DFT results

monoclinic HfO2 in P2_1/c, no. 14, N-Ti pair (N_O–Ti_Hf) by r2SCAN (remark: the host may rearrange around N_O–Ti_Hf(+5); N_O(+5) may not be converged) => E_b (positive means attraction) for N_O⁵⁺ + Ti_Hf⁰ ⇌ (N_O–Ti_Hf)⁵⁺ 0.98 eV
wurtzite GaN in P63mc, Fe on Ga's site next to interstitial Ga by r2SCAN (remark: Fe_Ga–Ga_i(+1) has rearranged away from the named sites) => E_b (positive means attraction) for Fe_Ga⁰ + Ga_i¹⁺ ⇌ (Fe_Ga–Ga_i)¹⁺ 3.34 eV
alpha-quartz SiO2 in P3221, S on O's site next to a vacancy of Si by HSE06 (remark: S_O–v_Si(-4) may not be converged; v_Si(-4) may not be converged) => E_b (positive means attraction) for n-type limit, E_F = E_c 1.40 eV
theta-Al2O3 in C2/m, no. 12, Ga-Ga pair (Ga_Al–Ga_Al) by HSE06 => E_b (positive means attraction) for Ga_Al⁰ + Ga_Al⁰ ⇌ (Ga_Al–Ga_Al)⁰ 0.00 eV
diamond cubic Si in Fd-3m, no. 227, Bi-vacancy pair (Bi_Si–V_Si) by r2SCAN (remark: the host may rearrange around v_Si(-2)) => E_b (positive means attraction) for Bi_Si¹⁺ + V_Si²⁻ ⇌ (Bi_Si–V_Si)¹⁻ 2.21 eV
cuprite Cu2O, Mg-N pair (Mg_Cu–N_O) by HSE06 (remark: Mg_Cu–N_O(0) has rearranged away from the named sites) => E_b (positive means attraction) for Mg_Cu¹⁺ + N_O¹⁻ ⇌ (Mg_Cu–N_O)⁰ 1.10 eV
baddeleyite (O2Zr), Ge-Sr pair (Ge_Zr–Sr_Zr) by PBE0 => E_b (positive means attraction) for Ge_Zr⁰ + Sr_Zr²⁻ ⇌ (Ge_Zr–Sr_Zr)²⁻ 0.63 eV, E_b (positive means attraction) for Ge_Zr²⁻ + Sr_Zr²⁻ ⇌ (Ge_Zr–Sr_Zr)⁴⁻ -0.42 eV
wurtzite AlN in P63mc, Hf on Al's site next to S on N's site by HSE06 => E_b (positive means attraction) for p-type limit, E_F = E_v -0.77 eV, E_b (positive means attraction) for E_F = E_v + E_g/2 -0.77 eV, E_b (positive means attraction) for n-type limit, E_F = E_c 0.90 eV, E_b (positive means attraction) for neutral defects 1.05 eV
monoclinic HfO4Zr in Pc, no. 7, vacancy-vacancy pair (V_O–V_Zr), ordered alloy phase by PBE0 (remark: the host may rearrange around v_O–v_Zr(+1); the host may rearrange around v_Zr(-1); v_Zr can rearrange into a lower defect) => E_b (positive means attraction) for V_O²⁺ + V_Zr¹⁻ ⇌ (V_O–V_Zr)¹⁺ 1.68 eV
β-Ga2O3 in C2/m, no. 12, In-Sn pair (In_Ga–Sn_Ga) by HSE06 => E_b (positive means attraction) for In_Ga⁰ + Sn_Ga¹⁺ ⇌ (In_Ga–Sn_Ga)¹⁺ -0.01 eV
monoclinic GaInO4Zn in P2/m, no. 10, Al-vacancy pair (Al_Zn–V_In), ordered alloy phase by HSE06 (remark: Al_Zn–v_In(+1) can rearrange into a lower defect; the host may rearrange around Al_Zn–v_In(+1); Al_Zn–v_In can rearrange into a lower defect; the host may rearrange around v_In(0)) => E_b (positive means attraction) for p-type limit, E_F = E_v 0.22 eV